| formula | space group | theory | result |
|---|---|---|---|
| NiO₈V₃ | #5 | r2SCAN+U and HSE06 | elastic tensor component C44 19.1 GPa; elastic tensor component C55 19.6 GPa; elastic tensor component C66 3.6 GPa; elastic tensor component C15 -4.7 GPa; elastic tensor component C25 -1.5 GPa; elastic tensor component C35 2.4 GPa |
| AlPd₂Sr | #59 | DFT (r2SCAN) | Tc (μ* = 0.10) 0.00 K; Tc (μ* = 0.16) 0.00 K |